DFT results

compound; symmetry; method; heat of formation [eV/atom]
Hg3TeS2; C2, #5; r2SCAN; -0.20
GaAsTe; Pnma, #62; vdW-DF3-opt2; -0.19
Mg2Ir5ZnB2; P4/mbm, #127; r2SCAN; -0.51
ScMnGe; P-62m; r2SCAN; -0.69